{"compound": "reaction Al(CH3)3* → Al(CH3)2* + CH3* on Al/Ni-terminated NiAl(110) precovered with 2.4 acac per nm²", "system": "1.64 nm² cell, acac: acetylacetonate", "method": "harmonic transition-state theory on RPBE//rev-vdW-DF2", "remark": "may be too fast, as any rise to the separated fragments isn't counted; the reactant is unbound in this method, so this means little", "log10 of the forward rate constant in s⁻¹ (200 °C)": 10.6, "log10 of the forward rate constant in s⁻¹ (300 °C)": 11.1, "log10 of the forward rate constant in s⁻¹ (400 °C)": 11.4}